Calculated properties

O vacancy–F complex near the amorphous Al₂O₃/bixbyite In₂O₃(001) interface, in the amorphous Al₂O₃, 1.2 Å away from interface 1 | HSE06 (remark: one site in one model; a lower structure may be missing; not checked against measurements) | binding energy (positive if bound) relative to interstitial F 5.2 Å into the amorphous Al2O3 (Fermi level at the VBM of bixbyite In2O3) 1.95 eV